First-principles data

HSE06 on r2SCAN geometries predicts that an O atom (bonded to 1 In and 3 Ga; 2.51 Å from the defect) at an O vacancy with one H 2.7 Å away (charge -1; as H on metal; the missing O was bonded to 1 In and 2 Ga; the metals nearest to the vacant site are Ga at 0.8 Å, In at 2.3 Å, Ga at 2.8 Å, Ga at 3.2 Å and Ga at 3.5 Å) in amorphous In-Ga oxide (In:Ga = 1:2) (remark: such values missed their lab check; a learned potential made the glass; metals trap two of the electrons, and in HSE06 such forms are almost never as stable as charge +1) has a ¹⁷O QCC (C_Q) of 2.58 MHz.

DFT-r2SCAN gives an In atom (bonded to 6 O; 2.76 Å from the defect) at interstitial H (charge -1; as H on metal; nearest metals In at 1.8 Å, Zn at 2.0 Å, Ga at 2.7 Å, In at 2.8 Å and Zn at 2.9 Å) in amorphous phase of In-Ga-Zn-O with 3:1:2 cation stoichiometry (remark: not checked against measurements; a learned potential made the glass; usually not the lowest form at this charge; includes a lasting rearrangement of the glass; without the cell's charged background, about 0.2 eV higher per unit of positive charge; with the core hole its sign may differ) an initial-state contribution to the In 1s binding energy shift from the average over In atoms in the defect-free film of -0.04 eV and an initial-state contribution to the In 1s binding energy shift, referenced to the same atom with no defect present of 0.01 eV.

harmonic transition-state theory on optB88-vdW//rev-vdW-DF2 gives the reaction CH3CH2I* → C2H5* + I* on Mo(110) precovered with 2.3 (Cp) per nm² (1.75 nm² cell) (remark: the same calculation in rev-vdW-DF2 missed its lab check on clean surfaces' barriers; any barrier to entering the layer is left out) a log10 of the reactive sticking coefficient at 300 °C, neglecting site blocking by the layer of 0.0.

ωB97X-D3(BJ) gives the homogeneous gas reaction Al(CH3)2Cl + GeH2 → Al(GeH2CH3)(CH3)Cl (bond insertion) an entropy change of the reaction at 298 K and 1 bar of -153.5 J/(mol K) and a ΔZPE_rxn of 17.0 kJ/mol.

r2SCAN-D4//ωB97X-D3(BJ) gives the gas-phase abstraction Co(Me-amd)2 + OH → Co(CH3NC(CH2)NCH3)(Me-amd) + H2O (Me-amd: N,N'-dimethylacetamidinate) (remark: the same calculation in ωB97M-V missed its lab check on transition metals' reaction enthalpies; a ground state's spin is unsure) an enthalpy change from reactants to products at 298 K of -91.7 kJ/mol.

r2SCAN on HSE06 geometries predicts that a cadmium substitutional on hafnium in monoclinic hafnium oxide (charge -1, spin 1/2, about C1 symmetry, nucleus: Hf with 7 O at 1.98 to 2.31 Å, 4.69 Å from the atom with the most spin) (remark: this charge is never the stable one) has a ∫(ρ↑ − ρ↓) dV over the atom's Voronoi cell of 0.002 electrons.

HSE06 on r2SCAN geometries predicts that an O atom (bonded to 1 In and 3 Zn; 3.31 Å from the defect) at two interstitial H from a split H2 (charge 0; as one H on metal and a hydroxyl; the metals nearest to either H are Zn at 1.6 Å, Zn at 1.7 Å, Zn at 2.5 Å, Zn at 2.5 Å and In at 2.7 Å) in amorphous In-Zn oxide (In:Zn = 1:3) (remark: such values missed their lab check; a learned potential made the glass; includes a lasting rearrangement of the glass) has a ¹⁷O QCC (C_Q) of 2.88 MHz.

LAK on r2SCAN geometries predicts that an In atom (bonded to 5 O; 3.71 Å from the defect) at an O vacancy holding one H (charge +1; as H on metal; the missing O was bonded to 4 In; nearest metals In at 1.9 Å, In at 2.1 Å, In at 2.4 Å, In at 2.6 Å and In at 3.3 Å) in amorphous In-Zn oxide (In:Zn = 2:1) (remark: such values missed their lab check, which had only other elements; a learned potential made the glass) has a C_Q(¹¹⁵In) of -175 MHz.

DFT-HSE06 predicts that Ta on Hf's site next to Y on Zr's site in HfZrO4 (space group Pc) (an ordered alloy, in its lowest form at each charge) (remark: not checked against measurements) has a lowest eigenvalue of the elastic dipole tensor in charge state 0 (positive for lattice expansion) of 2.1 eV, a second-largest principal component of the elastic dipole tensor for charge state 0 (positive if the defect expands the lattice) of 3.4 eV and a highest principal component of the elastic dipole tensor, P_max (charge state 0, positive for expansion of the host) of 7.2 eV.

DFT-HSE06 gives the complex formed by a hafnium substitutional on germanium and an aluminum substitutional on germanium in quartz-type germanium dioxide (charge 0, spin 1/2, about C1 symmetry, nucleus: O with 1 Ge at 1.74 Å and 1 Al at 1.75 Å, 2.46 Å from the atom with the most spin) (remark: HSE06, which gave the structure, may spread the hole too far) a ¹⁷O isotropic hyperfine coupling constant of -30.8 MHz, an anisotropic part b of the ¹⁷O hyperfine interaction (A∥ = a_iso + 2b) of -42.4 MHz, a ∫(ρ↑ − ρ↓) dV over the atom's Voronoi cell of 0.255 electrons, an atomic s spin population ρ_s (PAW sphere) of 0.006 electrons and a site-projected net spin of p character (PAW sphere) of 0.221 electrons.

r2SCAN ΔSCF on r2SCAN+rVV10 geometries gives an O atom (in HO2; bonded to O, and to Ti of the surface) of reacted O3 (split into HO2 (with H from the slab, on Ti) and O (on Ti)) on TiN(111), with a full layer of NH in the places of the next N (coverage 1.08 per nm²) (remark: not checked against measurements; an idealized termination; other products may be lower) a core-level O 1s binding-energy shift (relative to O bonded to 2 O in gaseous O3, after adding the adsorbate-free surface's work function) of -13.89 eV, an initial-state part of the O 1s shift (relative to O bonded to 2 O in gaseous O3, after adding the adsorbate-free surface's work function) of -9.93 eV and a final-state (screening) part of the O 1s shift (relative to O bonded to 2 O in gaseous O3, after adding the adsorbate-free surface's work function) of -3.96 eV.

PBE0-D3(BJ) on r2SCAN+rVV10 geometries predicts that the reaction Si-CH3 + HBr → Si-Br + CH4 of one molecule with one Si-CH3 bond in organosilicate glass (SiCOH) with CH3/Si = 1 (Si22C22O33H66 model) (at one 1.85 Å bond picked for a low transition state, with the attacked Si bonded to 2 O and 2 C, and the leaving C to 3 H and 1 Si at angles of 111°, 111° and 113° to the bond) (remark: not checked against measurements; the glass is a bond-switching model) has a relative energy ΔE of the reactant complex (free gas + empty glass = 0) of -0.34 eV.

G0W0@ωB97X-D3(BJ)//ωB97X-D3(BJ) predicts that gaseous IrI2 (name: iridium diiodide) (remark: not checked against measurements) has a vertical ionization energy from occupied level 7 (counted from the HOMO, degenerate levels as one) of 10.8 eV, a vertical ionization energy from occupied level 8 (counted from the HOMO, degenerate levels as one) of 10.8 eV, a vertical ionization energy from occupied level 9 (counted from the HOMO, degenerate levels as one) of 11.1 eV, a vertical ionization energy from occupied level 10 (counted from the HOMO, degenerate levels as one) of 11.8 eV, a vertical ionization energy from occupied level 11 (counted from the HOMO, degenerate levels as one) of 12.8 eV and a vertical ionization energy from occupied level 12 (counted from the HOMO, degenerate levels as one) of 13.2 eV.

RPBE//rev-vdW-DF2 gives the reaction SiH2Cl2* → SiH2Cl* + Cl* on Ni/Si-terminated NiSi(111) precovered with 6.9 Cl per nm² (1.16 nm² cell) (remark: the reactant is unbound in this method, so this means little) an activation energy (E_a) relative to the adsorbed reactant state of 2.18 eV.

RPBE + transition-state theory with a kT/h prefactor predicts that a two-Al-backed O dangling-bond trap near the amorphous Al2O3/single-layer MoS2 interface (1.6 Å into the amorphous Al2O3 from interface 1, total charge 0, reaction: O-H + H′2 → O-H′ + HH′) (remark: one path at one site in one model; an end point may not be fully relaxed; more than one step, with one saddle converged; not checked against measurements) has a common logarithm of the zero-point-corrected back-reaction rate in s⁻¹ at 125 °C of -4.2 and a common logarithm of the zero-point-corrected back-reaction rate in s⁻¹ at 400 °C of 3.0.

r2SCAN molecular dynamics predicts that the Se recoil in tungsten diselenide (2H polytype, bonded to 3 W, 168-atom cell at 0 K, at r2SCAN+rVV10's lattice, kicked about 3° off [11-20], 47° from pointing at a bonded neighbour, on a line that passes 0.2 Å from the Se atom 3.3 Å ahead, one trajectory after a recoil of 29.7 eV) has a PKA displacement magnitude Δr(t = 6.63 fs) of 0.56 Å, a PKA displacement magnitude Δr(t = 8 fs) of 0.67 Å, a PKA displacement magnitude Δr(t = 12.24 fs) of 1.00 Å, a PKA displacement magnitude Δr(t = 18.44 fs) of 1.44 Å, a PKA displacement magnitude Δr(t = 28.74 fs) of 1.93 Å and a PKA displacement magnitude Δr(t = 41.1 fs) of 2.15 Å.

PBEsol ΔSCF on HSE06 geometries gives a Si atom (bonded to 2 O at 1.64 to 1.65 Å, 1 N at 1.70 Å and 1 Si at 2.38 Å; 1.5 Å from the defect's centre; 0.4 Å into the amorphous SiO2 from the interface) at an O vacancy (charge -1; spin moment 1 μB; 0.4 Å into the amorphous SiO2 from the interface) in a stack of SiO2 over Si3N4 (remark: atoms' shifts narrowly missed their lab check; one small model of the interface; the carrier is trapped on other atoms nearby; the frozen core made Si's shifts 12% too large in test molecules) an initial-state contribution to the Si 2p core-level shift relative to the same atom without the defect of -0.82 eV and a final-state relaxation contribution to the Si 2p BE shift vs. the same atom with no defect of -0.57 eV.

HSE06 on r2SCAN geometries gives He interstitial at the perfect screw dislocation in germanium (space group Fd-3m) (Burgers vector 1/2⟨110⟩, line along ⟨110⟩, core structure: glide set, reconstructed with a double period, one defect per 16.1 Å of line) (remark: the same calculation in r2SCAN missed its lab check in Si; the clean core has a lower form, which was corrected for; an electronic state is unsure) a dislocation binding energy for a Fermi level 0.17 eV above the valence band maximum, positive if attractive of 0.50 eV and a dislocation binding energy for a Fermi level 0.42 eV above the valence band maximum, positive if attractive of 0.50 eV.

RPBE//rev-vdW-DF2 predicts that SiBr(CH3)2(ads) → SiBrCH3(ads) + CH3(ads) on W(110) has an activation energy (E_a) relative to the adsorbed reactant state of 0.48 eV.

DFT-HSE06 gives a Ge dangling bond (backed by two Ge and one Si) near the interface of SiO2 on relaxed Si0.25Ge0.75(001) (0.5 Å into the Si0.25Ge0.75 from interface 2, total charge 0, reaction: Ge• + HF → Ge-F + H) (remark: one path at one site in one model; a route with other bond changes is lower; not checked against measurements) an energy of the transition state with respect to the neutral dangling bond plus free HF of 1.87 eV.

r2SCAN on HSE06 geometries gives the complex formed by a nitrogen substitutional on oxygen and a nitrogen substitutional on oxygen in theta-alumina (charge +1, spin 1/2, on the O site with 3 Al at a mean 1.79 Å and the O site with 3 Al at a mean 1.79 Å, about C2h symmetry, nucleus: Al with 4 O at 1.75 to 1.80 Å, 4.56 Å from the atom with the most spin, mean of 4 alike) (remark: this charge is never the stable one; the isotropic part lacks core polarization) an a_iso(²⁷Al) of 1.59 MHz and a ²⁷Al dipolar hyperfine coupling b (A_∥ = a_iso + 2b) of 0.36 MHz.

r2SCAN-D4//rev-vdW-DF2 predicts that gaseous GaC6H13O3 in the saturated vapor over solid Ga2(C4H7O3)2(Me)4 (C4H7O3 has SMILES COC(=O)C(C)[O-]) (molecular crystal, space group P21, 2 formula units per primitive cell) (remark: the same calculation in rev-vdW-DF2 missed its lab check on differences between like compounds; melting and decomposition are ignored; this method overstates metal-organics' vapor pressures, on average over tenfold) has a vapor mole fraction y_i at P_sat = 1 Torr of 0.0054.

RPBE on r2SCAN geometries predicts that an extra V atom in amorphous Ru46W28N26 (relaxed from the largest voids, mean over sites) (remark: the same calculation in r2SCAN missed its lab check; a learned potential made the glass; some hops end in hardly any well; the glass settled further at some sites; single hops understate the barrier to diffusion) has a lowest single-hop migration barrier of 0.91 eV and a saddle-point solution energy of the lowest-barrier hop vs. bulk V of 0.27 eV.

PBEsol on rescaled r2SCAN geometries predicts that the Mn-O pair (Mn on Co's site and interstitial O) in Co (space group Fm-3m) (108-site supercell, 1.84 Å apart, sharing 3 host neighbours, O beside 3 Co) (remark: not checked against measurements) has a binding energy (positive for attraction) of -0.364 eV.

DFT-HSE06 gives a Si vacancy near the interface of nitrided SiO2 on the polar faces of 4H-SiC (3.8 Å into the 4H-SiC from interface 2, the C face, (000-1), of 4H-SiC against nitrided SiO2, at a site bonded to 4 C) (remark: one site in one model; the defect moves or rebonds away from this site; its rebonding leaves an atom further out short of a bond; this method missed its lab check) a defect level (+1/-1) above E_V of a-SiO2 of 4.40 eV and a separation between the amorphous SiO2 conduction-band edge and the +1/-1 trap level, E_C − E_t of 3.07 eV.

DD-r2SCAN predicts that the complex formed by a carbon substitutional on silicon and a boron substitutional on silicon in β-silicon nitride (net spin 0 μB at charge -1 and 1 μB at charge -2) (remark: the pair isn't bound at some charges) has a mass-weighted displacement ΔQ between charge states -1 and -2 of 3.33 amu^½ Å and a maximum ionic displacement between the -1 and -2 charge states of 0.47 Å.

RPBE predicts that indium arsenide (space group F-43m) (in shear on (110) along [1-10], other stresses relaxed) (remark: the same calculation in r2SCAN missed its lab check; another distortion may set in much earlier) has an ideal shear strength τ_max (first peak of true stress vs. strain) of 4.04 GPa.

HSE06 on r2SCAN geometries predicts that an In atom (bonded to 6 O at 2.12 to 2.23 Å) in amorphous phase of In-Ga-Zn-O with 3:2:1 cation stoichiometry (defect-free, quenched sample 4) (remark: such values missed their lab check, which had only other elements; a learned potential made the glass) has a C_Q(¹¹⁵In) of 162 MHz.

HSE06 on r2SCAN geometries gives an O atom (bonded to 3 In; 2.81 Å from the defect) at an O vacancy holding one H (charge -1; as H on metal; the missing O was bonded to 3 In; nearest metals In at 1.8 Å, In at 2.2 Å, In at 2.2 Å, In at 2.9 Å and In at 3.6 Å) in amorphous In-Ga-Zn oxide (In:Ga:Zn = 10:1:1) (remark: such values missed their lab check; a learned potential made the glass; it may ionize in a larger cell; metals trap two of the electrons, and in HSE06 such forms are almost never as stable as charge +1) a ¹⁷O QCC (C_Q) of 6.32 MHz.

DFT-HSE06 predicts that Sc on Pb's site in galena (PbS) (space group Fm-3m) (with the pure elements as reservoirs) (remark: a hybrid suits this metal reservoir poorly; not checked against measurements) has a formation energy (E_F = E_g/2) of -3.73 eV, a stable charge state q at midgap E_F of 1 e and a defect formation energy at the valence band maximum (q = +1) of -4.13 eV.

rev-vdW-DF2 gives dissociation of adsorbed cyclo[C(CH3)CH2CH2CH2CH] into cyclo[C(CH3)CH2CH2CHCH]* and H* on Hf/N-terminated HfN(100) (remark: this method missed its lab check) an activation energy (E_a) relative to the adsorbed reactant state of 0.82 eV and an energy of the activated complex relative to the reactant in the gas phase of -0.20 eV.

DFT-r2SCAN predicts that a Ga atom (bonded to 4 O; to 5 O without the defect; 2.51 Å from the defect) at an O vacancy (charge +2; the missing O was bonded to 2 Ga and 2 Zn; nearest metals Zn at 2.1 Å, Ga at 2.5 Å, Ga at 2.6 Å, Ga at 2.6 Å and Zn at 2.7 Å) in amorphous gallium-zinc oxide (1:2 Ga:Zn) (remark: such values missed their lab check; a learned potential made the glass) has a ⁷¹Ga quadrupole coupling constant (C_Q) of -13.4 MHz and an EFG asymmetry parameter η of 0.26.